monoclinic La2BiO5 in C2, neutral V_O center (site 4 of 5), 32-atom cell, μ_i = μ_i(pure element); r2SCAN+D3(BJ)-ATM (remark: doubtful: it includes the strain energy of another functional's geometry); defect formation energy 1.16 eV
orthorhombic ZrCoZn4 in Pmma, neutral Zn_Co center, 24-atom cell, μ_i = μ_i(pure element); LDA (remark: doubtful: it includes the strain energy of another functional's geometry); defect formation energy 0.25 eV
monoclinic AlB6N7 in C2, neutral H_i center, 56-atom cell, μ_i = μ_i(pure element); LDA (remark: doubtful: it includes the strain energy of another functional's geometry); defect formation energy 3.88 eV
La8GeTe4S3 in R-3m, neutral Te vacancy (site 1 of 2), 32-atom cell, from the pure elements; PET-MAD-S 1.6 (machine-learned potential); defect formation energy 4.21 eV
orthorhombic RbKAgP in Amm2, neutral Ag_Rb center, 32-atom cell, μ_i = μ_i(pure element); LDA (remark: doubtful: it includes the strain energy of another functional's geometry); defect formation energy 1.52 eV
trigonal Hf4Ti2CN5 in P3m1, neutral N_C center, 48-atom cell, μ_i = μ_i(pure element); PET-OMat-S (machine-learned potential); defect formation energy -1.60 eV
Ba3FeTa2O9 in P-3m1, neutral Ba vacancy (site 1 of 2), 30-atom cell, from the pure elements; GGA-PBEsol; defect formation energy 5.15 eV
orthorhombic In3Se2 in Fdd2, neutral Se_In center (5-fold site), 30-atom cell, In-rich growth conditions; GGA-PBEsol; defect formation energy 0.93 eV
rhombohedral Y3Sc4N7 in R-3m, neutral V_Y center (site 1 of 2), 42-atom cell, μ_i = μ_i(pure element); HSE (remark: doubtful: it includes the strain energy of another functional's geometry); defect formation energy 10.21 eV
hexagonal Y6RuSb2 in P-62m, neutral Ru_i center, 27-atom cell, μ_i = μ_i(pure element); HSE (remark: doubtful: it includes the strain energy of another functional's geometry); defect formation energy 0.17 eV
LaFe3Ge2 in P63/mmc, neutral La-on-Fe antisite (7-fold site), 36-atom cell, from the pure elements; GGA-PBEsol; defect formation energy 2.53 eV
monoclinic BaSe2O5 in C2/c, neutral V_O center (site 1 of 3), 32-atom cell, μ_i = μ_i(pure element); r2SCAN+D3(BJ); defect formation energy 2.13 eV
orthorhombic TaWSe3Te in Imm2, neutral Se_Te center, 24-atom cell, μ_i = μ_i(pure element); SG4 (remark: doubtful: it includes the strain energy of another functional's geometry); defect formation energy -0.61 eV
monoclinic AlPS4 in C2/m, neutral V_S center (3-fold site), 48-atom cell, μ_i = μ_i(pure element); BLYP+D3 (remark: doubtful: it includes the strain energy of another functional's geometry); defect formation energy 1.36 eV
NiSe2, neutral Se_Ni center in a sheet, 36-atom cell, Se-rich growth conditions; r2SCAN+SOC (remark: doubtful: it includes the strain energy of another functional's geometry); defect formation energy 1.01 eV
monoclinic ordered Cd0.375Hg0.5Zn0.125Te in Pm, neutral V_Te center (site 6 of 8), 32-atom cell, μ_i = μ_i(pure element); HSE (remark: doubtful: it includes the strain energy of another functional's geometry); defect formation energy 2.03 eV
tetragonal Fe2Pt2PdNi3 in P4mm, neutral V_Fe center (next to 4 Ni, 4 Pd and 4 Pt), 32-atom cell, μ_i = μ_i(pure element); SOGGA (remark: doubtful: it includes the strain energy of another functional's geometry); defect formation energy 1.58 eV
monoclinic CsSrN9 in C2/c, neutral V_Sr center, 44-atom cell, μ_i = μ_i(pure element); r2SCAN+D3(BJ) (remark: doubtful: it includes the strain energy of another functional's geometry); defect formation energy 9.19 eV
Sr2AlNbO6 in I4/m, neutral Al vacancy, 40-atom cell, from the pure elements; SevenNet-l3i5 (machine-learned potential); defect formation energy 11.96 eV
tetragonal K3InBr4 in I4/mmm, neutral V_In center, 32-atom cell, μ_i = μ_i(pure element); HSE; defect formation energy 0.76 eV
tetragonal BaAg2Al2 in P4/nmm, neutral O_i center, 30-atom cell, μ_i = μ_i(pure element); HSE (remark: doubtful: it includes the strain energy of another functional's geometry); defect formation energy -4.00 eV
monoclinic Rh4Sn3Sb in Pm, neutral B_i center, 32-atom cell, μ_i = μ_i(pure element); r2SCAN+SOC (remark: doubtful: it includes the strain energy of another functional's geometry); defect formation energy 0.67 eV
monoclinic Tl3SCl in C2/m, neutral V_Tl center (next to 3 Cl and 1 S), 30-atom cell, μ_i = μ_i(pure element); r2SCAN+SOC (remark: doubtful: it includes the strain energy of another functional's geometry); defect formation energy 0.71 eV
hexagonal Zr3CN2 in P-6m2, neutral V_Zr center (site 3 of 4), 36-atom cell, μ_i = μ_i(pure element); r²SCAN; defect formation energy 7.94 eV